Hf in bcc Mo at the Σ = 3 symmetric tilt boundary, GB plane (111), rotation axis [1-10], Mo substitutional site, 1.9 Å off the boundary plane, 1 solute/0.69 nm²
functional: r2SCAN
remark: this method missed its lab check
ΔE_seg (bulk Mo substitutional reference, negative = exothermic segregation): -0.39 eV